DFT results

With DFT (PBEsol), we obtain for the (010) surface of LaY5Bi6 in C2/m (13.4 Å film) an E_surf of 1.06 J m⁻².
With DFT (PBEsol), we obtain for NbW2Mo4(110) surface in #69 (3.9 Å slab) an E_surf of 3.33 J m⁻².
With MACE-MPA-0 (machine-learned potential), we obtain for WAs(110) surface in #109 (7.1 Å slab) an E_surf of 1.23 J m⁻².
With HSE06 hybrid DFT, we obtain for KCaClBr2(110) surface in #63 (12.1 Å slab) an E_surf of 0.28 J m⁻².